First-principles data

| Formula | Case | Functional | WF [eV] | experiment |
|---|---|---|---|---|
| fcc In(311) surface | 9.7 Å thick layer | LDA | 4.16 | In (I4/mmm): work function = 4.09 eV (polycrystal, photoelectric effect) |